Calculated properties

With r2SCAN+rVV10, we obtain for hexagonal C(0001) deposited on SrN2O6(111) a d_min (film–substrate) of 3.07 Å and an interfacial dipole shift of -0.360 eV.

Calculations on Pb(110) deposited on Tm2O3(110) with r2SCAN+rVV10 yield a d_min (film–substrate) of 2.33 Å and an interfacial dipole shift of 1.53 eV.

With r2SCAN+rVV10, we obtain for Fm-3m Al(111) on Fm-3m Ba2MgWO6(111), fit 2 a d_min (film–substrate) of 1.86 Å and an interfacial dipole shift of 3.16 eV.

Calculations on PdGa(111) deposited on LaB6(111) with r2SCAN+rVV10 yield a d_min (film–substrate) of 2.09 Å.

Calculations on MnPt(101) deposited on MgF2(101) with r2SCAN+rVV10 yield a d_min (film–substrate) of 2.09 Å and an interfacial dipole shift of 0.530 eV.

Calculations on Au(111) deposited on Sr2GeSe4(100) with r2SCAN+rVV10 yield a d_min (film–substrate) of 2.68 Å and an interfacial dipole shift of 1.73 eV.

Calculations on Fm-3m Cu(111) on F-43m Li2AgSb(110) with r2SCAN+rVV10 yield a d_min (film–substrate) of 2.44 Å and an interfacial dipole shift of 1.06 eV.

Calculations on Rh(111) deposited on KNdTe2(10-14), fit 3 with r2SCAN+rVV10 yield a d_min (film–substrate) of 2.63 Å and an interfacial dipole shift of 1.55 eV.

Calculations on P4/mbm Nb3Si2(110) on I4mm Pb2ZrTiO6(100) [perovskite (110)] with r2SCAN+rVV10 yield a d_min (film–substrate) of 1.71 Å and an interfacial dipole shift of 0.561 eV.

With r2SCAN+rVV10, we obtain for P63/mmc Ti(0001) on I4/mmm Ba4As2O(001) a d_min (film–substrate) of 2.62 Å and an interfacial dipole shift of 2.57 eV.

Calculations on TaAs(001) deposited on As2Se3(010) with r2SCAN+rVV10 yield a d_min (film–substrate) of 2.44 Å and an interfacial dipole shift of -0.253 eV.

With r2SCAN+rVV10, we obtain for MoP(10-11) deposited on hexagonal Si3N4(10-10) a d_min (film–substrate) of 1.68 Å and an interfacial dipole shift of -0.764 eV.

With r2SCAN+rVV10, we obtain for Fm-3m MgO(100) on Fd-3m Si(100) a d_min (film–substrate) of 1.76 Å and an interfacial dipole shift of -2.59 eV.

With r2SCAN+rVV10, we obtain for Nd(0001) deposited on ZnO(0001)A a d_min (film–substrate) of 2.26 Å and an interfacial dipole shift of -0.580 eV.

With r2SCAN+rVV10, we obtain for Nb(110) deposited on Mg3BN3(10-10) a d_min (film–substrate) of 1.94 Å and an interfacial dipole shift of 1.96 eV.

With r2SCAN+rVV10, we obtain for Hf3Te2(001) deposited on La2O2S(0001) a d_min (film–substrate) of 3.38 Å and an interfacial dipole shift of -0.113 eV.

Calculations on Fd-3m YPt2(110) on P-3m1 Mg3Nb6O11(11-20) with r2SCAN+rVV10 yield a d_min (film–substrate) of 2.10 Å and an interfacial dipole shift of 0.405 eV.

Calculations on C2/m Pt3Si(110) on C2/c ZnSiO3(110) with r2SCAN+rVV10 yield a d_min (film–substrate) of 1.66 Å and an interfacial dipole shift of -0.673 eV.

Calculations on MnGa(110) deposited on Sm2O2S(01-11) with r2SCAN+rVV10 yield a d_min (film–substrate) of 2.01 Å.

With r2SCAN+rVV10, we obtain for Cr2AlC(10-10) deposited on LaSeF(10-10), fit 2 a d_min (film–substrate) of 1.78 Å and an interfacial dipole shift of 0.792 eV.

With r2SCAN+rVV10, we obtain for Ho(0001) deposited on GeSb2Te4(0001) a d_min (film–substrate) of 2.96 Å and an interfacial dipole shift of -0.870 eV.

With r2SCAN+rVV10, we obtain for NiSi2(110) deposited on Ca3AsN(100) a d_min (film–substrate) of 2.70 Å and an interfacial dipole shift of 2.55 eV.

With r2SCAN+rVV10, we obtain for I4/mmm MoSi2(001) on P-3m1 BaMg2As2(0001), fit 2 a d_min (film–substrate) of 2.50 Å and an interfacial dipole shift of 1.32 eV.

With r2SCAN+rVV10, we obtain for HfIr3(100) deposited on BaS(100) a d_min (film–substrate) of 2.52 Å and an interfacial dipole shift of 2.97 eV.